First-principles data

compound, space group, case, functional, calculated energy band gap [eV]
Hf2GeSiO8, "P-4m2, no. 115", "(001) plane strained biaxially by +1.5%, remaining dimensions unchanged", HSE06@PBE, 4.17
Cs2RbNbOF5, I4mm, -, PBEsol, 0.00
InAlGa6As7Sb, "Cm, no. 8", "under uniaxial strain of -1.5% in the [001] direction, other dimensions fixed", r2SCAN, 0.76
AlCo3, Pm-3m, spins parallel, vdW-DF2, 0.00